Simulation summary

We ran r²SCAN+rVV10 on the reaction Al(iBu)3 → C12H26Al* + H* (by C-H scission; Al(iBu)3 = triisobutylaluminium) at a full inhibitor layer of (dimethylamino)trimethylsilane (bound by SiMe3(NMe2) → SiC5H14N* + ½ H2; 2.0 per nm²) on bare tungsten(110) (lateral cell area: 1.48 nm²) (remark: not checked against measurements; the inhibitors move aside, over an unknown barrier) and found that its apparent activation energy relative to the separated reactants is 0.76 eV, its barrier height measured from the adsorbed state is 1.60 eV, its ΔE$_{TS}$, inhibited minus uninhibited surface, each at its best site is 3.45 eV and its ΔE, separated reactants → adsorbed products is -0.30 eV.